PBEsol0 predicts that Na4H3F (space group P4/mmm) (+2.25% shear deformation between [110] and [001]) has a calculated band gap of 5.68 eV. HSEsol predicts that Lu2InGaSe6 (space group P-3m1) (remark: doubtful: the step to a band edge, which was taken from another method's bands, may not hold here) has a calculated band gap of 0.00 eV. GW (G0W0@PBEsol) predicts that Ga2AlPAs2 (space group Imm2) has a calculated band gap of 1.92 eV. PBE+D4 predicts that Na2CuF4 (space group P21/c) (ε_[010] = +3%, uniaxial) has a calculated band gap of 2.23 eV. PBE+D3(BJ)+SOC predicts that AuGaSe2 (space group P3m1) has a calculated band gap of 0.00 eV. PBE predicts that a sheet of ZrTi2SnS8 (+4% biaxial strain in its plane) has a calculated band gap of 0.65 eV. PBEsol gives Ga3AlAs4 (space group Cm) (ε_[001] = +1.5%, uniaxial) a calculated band gap of 0.62 eV. When Ga0.75Al0.25As (alloy, F-43m) is measured, the band gap is 1.81 eV (film, 300 K, direct, reflectivity). PBE gives a nanosheet of Ga3As3H2 a calculated band gap of 0.83 eV.